{"formula": "H-covered Si(111) (one H on each first-layer Si) after incorporating 1.7 HF units per nm² of surface", "case": "recoil ejection of Si(SiH)F2 from the surface, kick along the outward normal to the group Si(SiH)F2 as a whole, which has 3 Si-Si bonds to the surface and whose Si lies 2.98 Å below the highest atom, 1.15 nm² cell at 0 K, one trajectory after a recoil of 24.88 eV", "xc": "r2SCAN molecular dynamics", "atomic-sphere magnetic moment of the Si(SiH)F2 group at t = 63.56 fs [μ_B]": 0.21, "atomic-sphere magnetic moment of the Si(SiH)F2 group at t = 74.91 fs [μ_B]": 0.22}